DFT results

Within r2SCAN, a (301)-oriented filled skutterudite Fe₄PrP₁₂ surface (without spin polarization) is found to have a surface energy σ of 1.60 J/m^2.

Within r2SCAN, PdAcP in No. 187 is found to have a ρ_calc of 8.83 g/cm³, an energy above the lowest-energy combination of other phases of 12 meV atom⁻¹, a cohesive energy per atom of 5.05 eV per atom and an electronic density of states at the Fermi level N(E_F) of 0.24 per eV per atom.